According to DFT (PBEsol), the band of the Si-O stretch of O bonded to Hf and Si (mixed with the Hf-O stretch of O bonded to Hf and Si; one mode per cell) at the reacting site before the step O-Hf(C5H5)2Cl* + H2O → O-Hf(C5H5)2(OH)* + HCl (earlier: HfCp2Cl2 binds at O-H and loses Cl as HCl) on SiO2(101) (α-cristobalite, 4.9 single silanols/nm²) (supercell cross-section 1.6 nm²) has an average bond length for the stretching mode of 1.614 angstrom.